Simulation summary

Ti2Sn3SSe9 (Cm), sheet, 2 layers
functional: DFT (LDA)
electronic DOS in a window of about ±0.2 eV centered on the Fermi energy: 0.253 states/eV per atom

Pt$_{2}$In$_{3}$ (No. 164), Sn substituting for In (11-fold site), site fraction 1/18
functional: DFT (r2SCAN)
a-axis lattice constant: 4.567 Å
c lattice constant: 5.579 Å
average nearest-neighbor distance at the 11-coordinate dopant site: 3.028 Å
atomic volume change ΔΩ/Ω$_{0}$: 0.177 %

Mg$_{6}$CrWN$_{8}$ (No. 8)
functional: hybrid DFT (HSE06)
avg. distance from Cr to its 4 NNs: 1.737 Å
avg. distance from W to its 4 NNs: 1.862 Å

Fe$_{3}$Ir (No. 59), (100)-oriented surface, 4.0-Å-thick slab
functional: DFT (r2SCAN)
electronic DOS in a window of about ±0.2 eV centered on the Fermi energy: 0.761 states/eV per atom
degree of spin polarisation around E$_{F}$: -50.43 %
maximum spin magnetic moment on a single atom: 3.313 μB

NiSe (P63/m), (0001) surface, 7.5 Å film
functional: GAM
theoretical VBM–CBM gap: 0.00 eV

La2Ta2O5Se2 (I4/mmm), neutral Se vacancy, 33-atom cell, from the pure elements
functional: DFT (r2SCAN)
energy of formation: 3.85 eV

PrMnSi (No. 129), (100)-oriented surface, 3.9-Å-thick slab
functional: DFT (PBEsol)
workfunction: 3.03 eV

CaZn$_{4}$Al$_{2}$ (No. 139), neutral N in an interstitial position, 28 atoms per supercell, pure elements as reference
functional: vdW-DF-cx
energy of formation: -1.08 eV

Ga$_{2}$AlAs$_{3}$ (No. 22)
functional: hybrid DFT (HSE06)
theoretical VBM–CBM gap: 0.00 eV

WIr$_{3}$, (100)-oriented film, ~9 Å thick ({0001} of the parent hexagonal lattice)
functional: HISS
workfunction: 5.60 eV

ZrAuGaSn (No. 47), neutral antisite Au on the Zr sublattice, 32 atoms per supercell, pure elements as reference
functional: DFT (PBEsol)
energy of formation: 2.50 eV

Ti$_{5}$Cr$_{3}$N$_{8}$ (No. 99), C substituting for N (site 7 of 8), dopant: C, 6.25%
functional: hybrid DFT (HSE06)
M$_{tot}$ per cell: 14.86 μB
maximum spin magnetic moment on a single atom: 2.490 μB

Sc$_{3}$N$_{2}$ (No. 164), neutral N vacancy, Sc-rich environment, 35 atoms per supercell
functional: PET-OMat-S (machine-learned potential)
energy of formation: 0.49 eV

Hf2GaC (R3m), neutral Ga-on-C antisite, 28-atom cell, from the pure elements
functional: DFT (PBEsol)
energy of formation: 4.47 eV

LiBaGaP2 (C2/m), (100) surface, 5.4 Å film
functional: DFT (LDA)
ionization potential (IP): 3.88 eV

Nb$_{2}$PdS$_{6}$ (No. 12)
functional: HSE06+D3(BJ)
volume per atom: 18.0 Å3/atom